PW91 predicts that AuZn₃ (Pm3̄m) has a DOS within ~0.2 eV of EF of 0.240 states/eV per atom, an average Fermi velocity of 13.80 10⁵ m/s, a G_Hill of 39.52 GPa, an E_VRH of 108.2 GPa, a c11 of 187.8 GPa and a c12 of 111.4 GPa.

GGA-PBE predicts that a 2D sheet of BiCl₃ (uniaxial strain of +0.8% in the sheet plane, transverse to the shortest primitive vector) has an average nearest-neighbor distance of 2.752 Å, a geometric thickness (center to center of the outermost atoms) of 3.135 Å, a minimum first-shell distance around Cl of 2.751 Å, a d_max from Cl to its first coordination shell of 2.754 Å and an in-plane lateral strain of -0.473 %.

PBE+D3(BJ) gives Mo3ReS8 (P-6m2) (+2% biaxial strain in the (0001) plane, other dimensions held) a theoretical band gap Eg of 0.00 eV.

MACE-MPA-0 (machine-learned potential) gives Ni₃Ga₂Sn₂ (Cm) a lowest zone-center optical phonon frequency (negative if imaginary) of 82.36 cm⁻¹.

GGA-PBE gives Pb₃Si₅Ge₈ (Pmm2) a DOS within ~0.4 eV of EF of 0.143 states/eV per atom.

GGA-PBEsol predicts that LaLuAl₂O₆ (I4̄2m) (+2% (001) biaxial strain, out-of-plane dimension fixed) has an average nearest-neighbor distance of 2.001 Å, a minimum first-shell distance around Lu of 2.269 Å and a d_max from Lu to its first coordination shell of 2.269 Å.

LAK gives WMoS₃Se (P3m1) (-1.2% biaxial strain parallel to (0001)) a hole effective mass mh* harmonically averaged over directions of 0.777 m₀.

GGA-PBEsol gives rock salt LuTe a theoretical band gap Eg of 0.00 eV.

HSE06@PBE gives Pb₂P₂O₇ (P2₁/c) (+4.5% (001) biaxial strain, out-of-plane dimension fixed) a theoretical band gap Eg of 5.22 eV.

PET-OMat-S (machine-learned potential) predicts that Y₅InN₆ (C2/m) has a heat of formation of -1.45 eV/atom.

GGA-PBE gives lithium niobite (LiNbO₂) (+1% biaxial strain parallel to (0001)) an out-of-plane strain normal to (0001) of -0.308 %.

HSE predicts that MgCoGeO₄ (Imma) has a net magnetization of 0.00 μB/atom.